Calculated properties

We ran r²SCAN on interstitial Cl in VN [P-6m2] (most stable site, Cl takes a site of N and pushes that atom out, Cl next to 6 V and 9 N, host N displaced off the lattice sites) and found that its vibrational energy ħω of Cl in the fixed host (lowest of three modes) is 55 meV, its vibrational energy ħω of Cl in the fixed host (middle of three modes) is 57 meV and its vibrational energy ħω of Cl in the fixed host (highest of three modes) is 57 meV.

When an interstitial chlorine atom ($\mathrm{Cl_{i}}$) in columbium [Im$\bar{3}$m] (most favorable position, Cl 6-fold coordinated by Nb) is calculated with r²SCAN, the vibrational energy ħω of Cl in the fixed host (lowest of three modes) is 38 meV, the vibrational energy ħω of Cl in the fixed host (middle of three modes) is 38 meV and the vibrational energy ħω of Cl in the fixed host (highest of three modes) is 58 meV.